Simulation summary

* ZrAl2Ga in I4/mmm: PET-OMAD-S (machine-learned potential) (remark: without LO-TO splitting) highest Γ-point phonon frequency 299 cm^-1
* Hg3Cd2Se5 in No. 160: r2SCAN meta-GGA average volume per atom 29.3 Å^3/atom
* CsC2O2 in No. 12, -2.4% uniaxial strain along [010]: N12-SX calculated bandgap 4.26 eV
* NbFe4 in No. 139: TM calculated bandgap 0.00 eV
* HgZn3Se2Te2 in No. 8: DFT-LDA E_form -0.29 eV/atom
* Ba4Ag in No. 221: WC electronic density of states near the Fermi level (within about 0.2 eV) 1.114 states/eV per atom
* Pt2Pd3Cu in No. 123: r2SCAN+SOC electronic density of states near the Fermi level (within about 0.4 eV) 1.201 states/eV per atom
* Cu2As in No. 225, on the lattice of Rh2As: DFT (PBEsol) lowest q = 0 optical phonon frequency ν_opt (minus sign if imaginary) 128.5 cm^-1, λ 0.487, average distance an electron travels between collisions at 300 K 7.483 nm
* SnTaSbO6 in No. 5: AM05 effective mass of electrons 0.44 m_0
* Al5P3BiSb in R3m, +1.8% shear strain between [1-100] and [0001]: PET-MAD-S 1.6 (machine-learned potential) lowest q = 0 optical phonon frequency ν_opt (minus sign if imaginary) 34.85 cm^-1
* cesium lithium sulfate in No. 216: DFT (PBEsol) effective mass of electrons 0.58 m_0
* TaWCr2 in No. 225: DFT-LDA E_form -0.03 eV/atom
* Sr5S4Se in No. 12: r2SCAN meta-GGA ΘD (elastic) 323.6 K
* In2Al2P3N in No. 25: HSE06 hybrid DFT calculated smallest direct gap 1.265 eV
* NiCuSb2 in No. 164, +2% biaxial strain in the (11-20) plane, other dimensions held: HSEsol calculated bandgap 0.00 eV
* ErMo5 in No. 123: PET-OMat-S (machine-learned potential) Hill shear modulus 72.83 GPa, isotropic Young's modulus in the Voigt–Reuss–Hill (VRH) scheme 190.2 GPa, c11 307.7 GPa, c12 120.1 GPa, c13 98.17 GPa, c33 239.1 GPa